First-principles data

reactant complex of the gas-phase abstraction Ru(C2H5)Cp(CO)2 + CH3 → Ru(C2H4)Cp(CO)2 + CH4, doublet / ωB97M-V//ωB97X-D3(BJ) (remark: not checked against measurements) / relative enthalpy at 298 K (vs. separated reactants): -2.0 kJ mol⁻¹
Al(C₂H₅)I₂(ads) → Al(C₂H₅)I(ads) + I(ads) on Al-terminated γ-TiAl(110) / harmonic transition-state theory on RPBE//rev-vdW-DF2 / log10 of the forward rate coefficient in s⁻¹ at 200 °C: 11.8 / log10 of the forward rate coefficient in s⁻¹ at 300 °C: 11.8 / log10 of the forward rate coefficient in s⁻¹ at 400 °C: 11.9 / common logarithm of the rate constant of the back reaction in s⁻¹ per site, at 300 °C and unit coverages: 11.0 / base-10 logarithm of the reactive sticking coefficient at 300 °C: 0.0
O-vacancy defect near the interface of an amorphous HfO₂ film on amorphous In₃GaZn₂O₈, 2.9 Å into the amorphous In3GaZn2O8 from interface 1, total charge 0, reaction: the O vacancy + H2 → 2 H on its cations / r²SCAN (remark: one path at one site in one model; the reactants have a lower arrangement; not checked against measurements) / relative energy of the initial state (zero: separated neutral site and H₂ gas molecule): 0.95 eV
an isolated pair of neutral Na and Re atoms, lowest electronic state found / scalar-relativistic r2SCAN / E(HOMO) at a distance of 0.25 Å: -5.67 eV / E(HOMO) at a distance of 0.3 Å: -5.62 eV / E(HOMO) at a distance of 0.35 Å: -5.39 eV / E(HOMO) at a distance of 0.4 Å: -5.12 eV / E(HOMO) at a distance of 0.45 Å: -4.85 eV / E(HOMO) at a distance of 0.5 Å: -4.38 eV
gaseous ZnMe(OMe), name: methoxo(methyl)zinc / binary-encounter-Bethe (BEB) theory on Hartree-Fock orbitals with an ωB97M-V threshold (remark: not checked against measurements) / total electron impact ionisation cross-section at 10 eV: 0.0670 Å² / total electron impact ionisation cross-section at 12 eV: 0.436 Å² / total electron impact ionisation cross-section at 15 eV: 1.28 Å² / total electron impact ionisation cross-section at 20 eV: 3.34 Å² / total electron impact ionisation cross-section at 30 eV: 6.47 Å² / total electron impact ionisation cross-section at 50 eV: 9.32 Å²
CH₂C(a) → CH₂(a) + C(a) on a tetragonal MoSi₂(112) slab terminated by Si / r2SCAN+rVV10//rev-vdW-DF2 (remark: not checked against measurements; the surface itself rearranges) / reaction energy for separately adsorbed reactants and products: 0.84 eV
gaseous SnMe3(OH), name: hydroxotrimethyltin / binary-encounter-Bethe (BEB) theory on Hartree-Fock orbitals with an ωB97M-V threshold (remark: not checked against measurements) / total electron impact ionisation cross-section at 10 eV: 0.0469 Å² / total electron impact ionisation cross-section at 12 eV: 0.481 Å² / total electron impact ionisation cross-section at 15 eV: 1.54 Å² / total electron impact ionisation cross-section at 20 eV: 4.87 Å² / total electron impact ionisation cross-section at 30 eV: 9.58 Å² / total electron impact ionisation cross-section at 50 eV: 13.4 Å²
Ga₂PdY in Cmcm, r2SCAN structure, axes a < c < b / LAK / ⟨vF⟩: 6.44 ×10⁵ m/s